Simulation summary

Mg5ZnO6 (C2/m) (+1.5% biaxial strain in the (010) plane) was studied in PBE, where its length of lattice vector a equals 15.89 angstrom, its b equals 2.996 angstrom, its lattice parameter c equals 5.297 angstrom, its volumetric mass density equals 3.951 g/cm^3, its average nearest-neighbor distance ⟨dNN⟩ equals 2.135 angstrom and its shortest bond length from O to its first coordination sphere equals 2.122 angstrom.
Within PBEsol, orthorhombic Fe5Ni (Cmmm) (-1% [100] uniaxial strain) is found to have an electronic density of states near the Fermi level (within about 0.2 eV) of 1.035 states/eV per atom, a spin polarization near EF of 14.32 %, a maximum atom-resolved spin moment of 2.343 μB, a strain-induced change in total energy of 0.405 meV/atom and a uniaxial stress (tension positive) of -1.343 GPa.